Calculated properties

formula & space group & functional & min. optical phonon freq. at Γ (imag. as negative) [cm⁻¹] \\
\hline
InB3SbAs3 & Pm & MACE-MPA-0 (machine-learned potential) & 58.53 \\
monoclinic Cd3Zn3S2Se4 & Cm & SevenNet-l3i5 (machine-learned potential) & 37.37 \\